First-principles data

At the r²SCAN level, Y4IrAl12 (space group Im-3m) shows a mean Bader basin volume V$_{Bader}$ of Y of 15.9 Å³, a mean Bader basin volume V$_{Bader}$ of Ir of 37.9 Å³ and a mean Bader basin volume V$_{Bader}$ of Al of 18.1 Å³.
According to r²SCAN, AgBiVO5 (space group C2/c) has a mean Bader basin volume V$_{Bader}$ of Ag of 20.4 Å³, a mean Bader basin volume V$_{Bader}$ of Bi of 14.9 Å³, a mean Bader basin volume V$_{Bader}$ of V of 7.6 Å³ and a mean Bader basin volume V$_{Bader}$ of O of 15.5 Å³.
According to r²SCAN, MoCo$_2$Rh (space group Amm2) has a mean Bader basin volume V$_{Bader}$ of Mo of 13.0 Å³, a mean Bader basin volume V$_{Bader}$ of Co of 11.2 Å³ and a mean Bader basin volume V$_{Bader}$ of Rh of 14.8 Å³.
At the r²SCAN level, Co$_3$NiSi$_4$ (space group R3) shows a mean Bader basin volume V$_{Bader}$ of Co of 10.9 Å³, a mean Bader basin volume V$_{Bader}$ of Ni of 10.8 Å³ and a mean Bader basin volume V$_{Bader}$ of Si of 10.4 Å³.
At the r²SCAN level, TiFe$_2$Pd$_6$ (space group Fmmm) shows a mean Bader basin volume V$_{Bader}$ of Ti of 9.1 Å³, a mean Bader basin volume V$_{Bader}$ of Fe of 10.7 Å³ and a mean Bader basin volume V$_{Bader}$ of Pd of 16.9 Å³.
At the r²SCAN level, Ba2Pd(AsO4)2 (space group C2/m) shows a mean Bader basin volume V$_{Bader}$ of Ba of 25.2 Å³, a mean Bader basin volume V$_{Bader}$ of Pd of 21.3 Å³, a mean Bader basin volume V$_{Bader}$ of As of 8.0 Å³ and a mean Bader basin volume V$_{Bader}$ of O of 16.3 Å³.
At the r²SCAN level, SrY2PdO6 (space group P21/c) shows a mean Bader basin volume V$_{Bader}$ of Y of 13.1 Å³, a mean Bader basin volume V$_{Bader}$ of Sr of 16.3 Å³, a mean Bader basin volume V$_{Bader}$ of Pd of 11.1 Å³ and a mean Bader basin volume V$_{Bader}$ of O of 13.8 Å³.
According to r²SCAN, Nb$_6$Mo$_5$Pt (space group Immm) has a mean Bader basin volume V$_{Bader}$ of Nb of 14.6 Å³, a mean Bader basin volume V$_{Bader}$ of Mo of 18.0 Å³ and a mean Bader basin volume V$_{Bader}$ of Pt of 22.1 Å³.
According to r2SCAN+rVV10, CsTlMgBr$_4$ (space group P2$_1$/m) has a mean Bader basin volume V$_{Bader}$ of Cs of 39.8 Å³, a mean Bader basin volume V$_{Bader}$ of Tl of 32.0 Å³, a mean Bader basin volume V$_{Bader}$ of Mg of 6.2 Å³ and a mean Bader basin volume V$_{Bader}$ of Br of 41.9 Å³.
According to r²SCAN, Ca$_2$Sc$_4$As$_3$O$_2$ (space group I4/mmm) has a mean Bader basin volume V$_{Bader}$ of Ca of 14.2 Å³, a mean Bader basin volume V$_{Bader}$ of Sc of 11.1 Å³, a mean Bader basin volume V$_{Bader}$ of As of 35.6 Å³ and a mean Bader basin volume V$_{Bader}$ of O of 13.6 Å³.
At the r²SCAN level, CaLaRhGe$_2$ (space group C2/m) shows a mean Bader basin volume V$_{Bader}$ of Ca of 14.8 Å³, a mean Bader basin volume V$_{Bader}$ of La of 22.6 Å³, a mean Bader basin volume V$_{Bader}$ of Rh of 24.8 Å³ and a mean Bader basin volume V$_{Bader}$ of Ge of 27.0 Å³.
According to r2SCAN+rVV10, RbMgAuS$_2$ (space group Cmme) has a mean Bader basin volume V$_{Bader}$ of Rb of 28.0 Å³, a mean Bader basin volume V$_{Bader}$ of Mg of 6.0 Å³, a mean Bader basin volume V$_{Bader}$ of Au of 26.4 Å³ and a mean Bader basin volume V$_{Bader}$ of S of 32.4 Å³.
At the r²SCAN level, TiIrIn (space group C2/m) shows a mean Bader basin volume V$_{Bader}$ of Ti of 9.6 Å³, a mean Bader basin volume V$_{Bader}$ of Ir of 26.1 Å³ and a mean Bader basin volume V$_{Bader}$ of In of 20.8 Å³.
According to r²SCAN, rutile platinum dioxide (space group P4$_2$/mnm) has a mean Bader basin volume V$_{Bader}$ of Pt of 12.3 Å³ and a mean Bader basin volume V$_{Bader}$ of O of 10.2 Å³.
At the r2SCAN+U level, KLiCeI$_5$ (space group C2/c) shows a mean Bader basin volume V$_{Bader}$ of K of 24.9 Å³, a mean Bader basin volume V$_{Bader}$ of Li of 4.2 Å³, a mean Bader basin volume V$_{Bader}$ of Ce of 22.6 Å³ and a mean Bader basin volume V$_{Bader}$ of I of 58.8 Å³.
According to r²SCAN, La2PdAu3Ge4 (space group P4mm) has a mean Bader basin volume V$_{Bader}$ of La of 22.2 Å³, a mean Bader basin volume V$_{Bader}$ of Pd of 20.6 Å³, a mean Bader basin volume V$_{Bader}$ of Au of 23.3 Å³ and a mean Bader basin volume V$_{Bader}$ of Ge of 17.9 Å³.
According to r2SCAN+rVV10, La$_8$SnBi$_4$Te$_3$ (space group R-3m) has a mean Bader basin volume V$_{Bader}$ of La of 25.1 Å³, a mean Bader basin volume V$_{Bader}$ of Sn of 45.9 Å³, a mean Bader basin volume V$_{Bader}$ of Bi of 46.5 Å³ and a mean Bader basin volume V$_{Bader}$ of Te of 44.3 Å³.
At the r²SCAN level, DyAuAl (space group Pnma) shows a mean Bader basin volume V$_{Bader}$ of Dy of 17.0 Å³, a mean Bader basin volume V$_{Bader}$ of Au of 33.5 Å³ and a mean Bader basin volume V$_{Bader}$ of Al of 11.2 Å³.
According to r²SCAN, Fe$_{12}$Ge$_3$As$_2$ (space group R32) has a mean Bader basin volume V$_{Bader}$ of Fe of 11.4 Å³, a mean Bader basin volume V$_{Bader}$ of Ge of 15.6 Å³ and a mean Bader basin volume V$_{Bader}$ of As of 18.5 Å³.
At the r2SCAN+rVV10 level, C$_{15}$H$_{10}$ClNO (space group P-1) shows a mean Bader basin volume V$_{Bader}$ of C of 10.4 Å³, a mean Bader basin volume V$_{Bader}$ of H of 6.2 Å³, a mean Bader basin volume V$_{Bader}$ of O of 13.3 Å³, a mean Bader basin volume V$_{Bader}$ of N of 14.9 Å³ and a mean Bader basin volume V$_{Bader}$ of Cl of 30.2 Å³.
According to r²SCAN, ScZr$_2$Ni$_3$Al$_3$ (space group Amm2) has a mean Bader basin volume V$_{Bader}$ of Sc of 10.9 Å³, a mean Bader basin volume V$_{Bader}$ of Zr of 14.4 Å³, a mean Bader basin volume V$_{Bader}$ of Ni of 22.6 Å³ and a mean Bader basin volume V$_{Bader}$ of Al of 11.6 Å³.
According to r²SCAN, Na$_2$Pd(SO$_4$)$_2$ (space group P-1) has a mean Bader basin volume V$_{Bader}$ of Na of 8.9 Å³, a mean Bader basin volume V$_{Bader}$ of Pd of 19.0 Å³, a mean Bader basin volume V$_{Bader}$ of S of 3.5 Å³ and a mean Bader basin volume V$_{Bader}$ of O of 16.0 Å³.
At the r²SCAN level, NiRh4ZnGa2 (space group P4/mmm) shows a mean Bader basin volume V$_{Bader}$ of Ni of 10.3 Å³, a mean Bader basin volume V$_{Bader}$ of Rh of 15.8 Å³, a mean Bader basin volume V$_{Bader}$ of Zn of 10.1 Å³ and a mean Bader basin volume V$_{Bader}$ of Ga of 10.8 Å³.
According to r2SCAN+rVV10, Ca5Si2As2 (space group Cmce) has a mean Bader basin volume V$_{Bader}$ of Ca of 14.9 Å³, a mean Bader basin volume V$_{Bader}$ of Si of 36.2 Å³ and a mean Bader basin volume V$_{Bader}$ of As of 41.5 Å³.